Simulation summary

Compound  Space group  System  Theory  Result
SnGe2SeTe2  P3m1  +5.4% shear strain between [0001] and [1-100]  r²SCAN  calculated band gap E_g 0.31 eV
SnWSe4  P2/m, no. 10  -  rVV10  DOS within ~0.2 eV of E_F 0.378 states/eV per atom
Cr3Co3Bi2  P-6m2, no. 187  -  MACE-MPA-0 (machine-learned potential)  bulk modulus B_0 52 GPa
Ge5SiN8  Pm  at 20 GPa  HSE06@PBE  calculated lowest direct band-gap energy E_dir 4.344 eV